DFT results

tetragonal SrTiO3 [I4/mcm], Ag on Ti's site, charge 0, spin 1/2, about C1 symmetry, nucleus: Sr with 12 O at 2.57 to 2.95 Å, 3.39 Å from the atom with the most spin, mean of 2 alike / DD-PBE0 on HSE06 geometries (remark: this charge is never the stable one; some of the distortion may be the host's own) / electric quadrupole coupling constant of strontium-87 10.8 MHz / ∫(ρ↑ − ρ↓) dV over the atom's Voronoi cell -0.001 electrons
monoclinic ZrO2 [P21/c], Sr on Zr's site next to a vacancy of O, charge -1, spin 1/2, on the O site with 3 Zr at a mean 2.09 Å, about C1 symmetry, nucleus: Sr with 6 O at 2.29 to 2.53 Å, part of the defect, 3.78 Å from the atom with the most spin / HSE06 / electric quadrupole coupling constant of strontium-87 94.6 MHz / asymmetry parameter of the electric-field-gradient (EFG) tensor 0.83 / ∫(ρ↑ − ρ↓) dV over the atom's Voronoi cell 0.149 electrons / s-orbital spin population in the atom's PAW sphere 0.030 electrons / atomic p spin population ρ$_{p}$ (PAW sphere) 0.010 electrons / N$_{d}$↑ − N$_{d}$↓ in the atom's PAW sphere 0.034 electrons